* near-interface oxygen vacancy in a-SiO2/a-InGaZnO4, structural model 2, 4.4 Å into the amorphous InGaZnO4 from interface 2, at a site bonded to 1 Ga + 1 In + 1 Zn: r2SCAN meta-GGA (remark: one site in one model; one charge is only metastable; the glass itself may hold the carrier; the defect moves or rebonds away from this site; not converged with the cell's size; a lower structure may be missing; the same calculation in HSE06 missed its lab check) +2/0 trap level above the valence band edge of amorphous InGaZnO4 2.20 eV
* iron substituting for gallium near the interface of amorphous Al2O3 on amorphous InGaZnO4, 2.3 Å into the amorphous InGaZnO4 from interface 1: TASK (remark: one site in one model; one charge is only metastable; the glass itself may hold the carrier; the same calculation in HSE06 missed its lab check) +2/+1 trap level above the valence band edge of amorphous InGaZnO4 -0.46 eV